Computed values

At the GGA-PBEsol level, the (10-10) surface plane of FePd (space group R-3m, rhombohedral) (6.2 Å thick) shows a DOS within ~0.2 eV of EF of 0.904 states/eV per atom, a spin polarisation near the Fermi level of -66.43 % and a maximum spin magnetic moment on a single atom of 3.020 μ_B.
According to PET-OMAD-S (machine-learned potential), HfZr3CN3 (space group Amm2, orthorhombic) has a modulus of rigidity (Hill average) of 145.2 GPa, an isotropic Young's modulus in the Voigt–Reuss–Hill (VRH) scheme of 361.2 GPa, a maximum zone-centre vibrational frequency of the computational cell of 618.3 cm⁻¹ and a ΔH_mix relative to Hf4CN3 (Cmmm) and Zr4CN3 (Cmmm) of -5.560 meV atom⁻¹.
At the GGA-PBEsol level, NbW2CN2 (space group P-6m2, hexagonal) (ε_biaxial = -2.4%, strain plane (0001) in the ordered-cell basis) shows a lattice constant a of 2.829 angstrom and a lattice constant c of 8.618 angstrom.
At the r²SCAN level, Al substituting for Ni in Ni3Sn-type ZrNi3 (1 in every 18 substituted) shows a lattice constant a of 5.288 angstrom, a lattice constant c of 4.335 angstrom, an average of the 12 shortest interatomic distances from the doping site of 2.663 angstrom and a volumetric strain based on volume per atom of 1.866 %.
At the revTPSS level, Sn2Ge3Se2Te2S (space group Cm) (remark: doubtful: it includes the strain energy of another functional's geometry) shows a formation energy of -0.26 eV atom⁻¹.
According to GGA-PBEsol, neutral H in an interstitial position in TaWN2 (space group Pmm2, orthorhombic) (24-atom supercell) has a DOS within ~0.4 eV of EF of 0.390 states/eV per atom.
According to GGA-PBEsol, the (010) surface plane of Na2CdSnSe4 (space group C2/m, monoclinic) (4.0 Å thick) has an IP of 5.62 eV.
At the GGA-PBE level, the (010) surface plane of AgCuO2 (space group C2/m, monoclinic) (5.7 Å thick) shows an E_surf of 1.01 J/m².
According to GGA-PBE, N substituting for O in tetragonal ZrO2 (25% N-doped) has a lattice constant c of 5.213 angstrom, an average of the 2 shortest interatomic distances from the doping site of 2.172 angstrom and a volumetric strain based on volume per atom of 2.896 %.
According to GGA-PBEsol, the (100) surface of CeCo2Si2 (space group I4/mmm) (7.8 Å film) has a mean nearest-neighbor separation of 2.349 angstrom, a slab thickness d between the centres of the outermost atoms of 6.142 angstrom and a shortest nearest-neighbor distance of 2.187 angstrom.
According to MACE-MPA-0 (machine-learned potential), the (110) surface plane of FeCoB (space group Fmmm, orthorhombic) (7.1 Å thick) has an E_surf of 2.74 J/m².
At the PBE+D3(BJ) level, a neutral Ta vacancy (next to 6 Se) in ordered TaSe1.5S0.5 (space group P3m1, trigonal) (24-atom supercell) shows a mean outward relaxation of the nearest neighbours around the defect of -0.113 angstrom and a maximum displacement of a host atom from its unrelaxed position of 0.128 angstrom.